Computed values

[r2SCAN] Br2 Cl4 Ge1 Rb2 in I4/mmm: computed max. energy gap near EF = 2.761 eV, computed gap between the highest occupied and lowest unoccupied levels = 1.810 eV
[PBE0] CaPd3Ti4O12 in Im-3, V substituting for Ti, 1 in 8: computed max. energy gap near EF = 1.006 eV, computed gap between the highest occupied and lowest unoccupied levels = 0.000 eV, total spin moment ms of the cell = 1 Bohr magnetons, maximum spin magnetic moment on a single atom = 1.032 Bohr magnetons
[DD-RSH-CAM] Bi2 O9 Si3 in P63/m, rhodium dopant on a silicon site, 1/6 substitution: computed max. energy gap near EF = 4.591 eV, computed gap between the highest occupied and lowest unoccupied levels = 4.591 eV, total spin moment ms of the cell = 1 Bohr magnetons, maximum spin magnetic moment on a single atom = 0.584 Bohr magnetons
[HSE06] Cd2 Pb2 S1 Se3 in P1, neutral vacant selenium site (site 1 of 3), 32-site supercell: computed max. energy gap near EF = 1.379 eV, computed gap between the highest occupied and lowest unoccupied levels = 1.379 eV
[HSE06] orthorhombic Cd2SnO4, zirconium dopant on a cadmium site, 1/8 substitution: computed max. energy gap near EF = 1.607 eV, computed gap between the highest occupied and lowest unoccupied levels = 0.000 eV
[optB88-vdW] Hf3 S2 Se6 Zr1 in P3m1, neutral vacant selenium site (site 6 of 6), 36-site supercell: computed max. energy gap near EF = 0.329 eV, computed gap between the highest occupied and lowest unoccupied levels = 0.000 eV
[DD-RSH-CAM] Au1 K1 Rb1 Sb1 in Amm2: computed max. energy gap near EF = 1.885 eV, computed gap between the highest occupied and lowest unoccupied levels = 1.885 eV
[AM05] Bi2 O2 Se1 in I4/mmm: computed max. energy gap near EF = 0.381 eV, computed gap between the highest occupied and lowest unoccupied levels = 0.381 eV